Simulation summary

linear response in PBEsol predicts that LuRu [Pm-3m] has a λe-ph of 0.40.
linear response in PBEsol gives ZrBeB [I41md] a λe-ph of 0.46.
linear response in PBEsol predicts that Mo2CH [I41/amd] has a λe-ph of 0.81.
linear response in r2SCAN predicts that ScMg6In3B8 [P-6m2] has a λe-ph of 0.50.
linear response in PBEsol gives LaZnGeO [P4/nmm] a λe-ph of 0.62.
linear response in PBEsol gives PdGaGe [F-43m] a λe-ph of 0.64.
linear response in PBEsol gives Na4HgTlSb [R3m] a λe-ph of 0.63.
linear response in PBEsol predicts that SrCaAl2Ge2 [P-6m2] has a λe-ph of 0.48.
linear response in PBEsol predicts that LaAcPt2Si2 [P-6m2] has a λe-ph of 1.01.
linear response in PBEsol predicts that LiPdBe2 [Fm-3m] has a λe-ph of 0.62.
linear response in PBEsol gives Li3Ge [Fm-3m] a λe-ph of 0.45.
linear response in PBEsol predicts that K2MgPb6 [P-3m1] has a λe-ph of 0.75.
linear response in PBEsol predicts that Zr6AuBi [Pm-3] has a λe-ph of 0.42.
linear response in PBEsol gives La2C3 [C2/m] a λe-ph of 0.68. In the lab, La2C3 (I-43d) shows an electron–phonon coupling constant of 1.4 (specific heat).
linear response in PBEsol predicts that Rh2Pd2Be3Al [P4/mmm] has a λe-ph of 0.13.
linear response in PBEsol predicts that RaAg2 [Fd-3m] has a λe-ph of 0.28.
linear response in PBEsol gives Li2BaMg2Si2 [R-3m] a λe-ph of 0.14.
linear response in PBEsol gives Sc2SnI2 [R-3m] a λe-ph of 0.19.
linear response in PBEsol gives LaLuHg2 [Fm-3m] a λe-ph of 0.79.
linear response in PBEsol predicts that Lu2PdPt [Fm-3m] has a λe-ph of 0.32.
linear response in PBEsol predicts that ReZn6 [Fm-3m] has a λe-ph of 0.18.
linear response in PBEsol gives ZrTiTlC [P-3m1] a λe-ph of 0.15.
linear response in r2SCAN gives Zr2ReTc3 [Cmcm] a λe-ph of 1.01.
linear response in PBEsol gives ZrBeSi [P63/mmc] a λe-ph of 0.11.
linear response in PBEsol gives D019 Ti3Ga [P63/mmc] a λe-ph of 0.24.
linear response in PBEsol gives BaSrAl2Si2 [Pmm2] a λe-ph of 0.83.
linear response in PBEsol predicts that Zr6PtSb2 [P-62m] has a λe-ph of 0.38.
linear response in PBEsol predicts that InP3 [R-3m] has a λe-ph of 0.24.
linear response in PBEsol gives Mo2CuBe3 [P63/mmc] a λe-ph of 0.20.
linear response in PBEsol predicts that ordered Mg0.5Zn0.5Ga3 [Fm-3m] has a λe-ph of 0.92.
linear response in r2SCAN predicts that La10Dy2Al3Sn [P4/mmm] has a λe-ph of 1.77.
linear response in PBEsol gives SrZn2 [P6/mmm] a λe-ph of 0.54.